Simulation summary

amorphous Al2O3 with 7.2 F per nm², surface Al atom (bonded to 2 F and 2 O, and to Cl of the adsorbate; 0.1 Å below the adsorbate-free surface's top heavy atom) beside intact adsorbed BCl3, coverage 0.90 per nm² by PBEsol ΔSCF on r2SCAN+rVV10 geometries (remark: its lab check passed, but had no case like this; one small patch, and a learned potential made the glass; the surface is metastable, as it has a lower form; partly dissociated, with a bond stretched by over 18%; its calibration, in a metal, may not carry over; at best metastable, as a reacted form is lower; a bond of the surface opens) -> core-level Al 2p3/2 binding energy (from the vacuum level of the adsorbate-free surface, calibrated to one measured line) 81.02 eV